Formula  Symmetry  expt.  Method  Result
trigonal Na8Tl7Ni8FeF48(0001) surface  P312, #149  -  DFT (r2SCAN)  surface energy 0.30 J/m²
GdCrO3  Pnma  density 7.662 g/cm³ (perovskite, from unit-cell volume)  DFT (r2SCAN)  density ρ 7.67 g/cm³; energy above the convex hull of competing phases -76 meV/atom; cohesive energy of the solid 6.36 eV atom⁻¹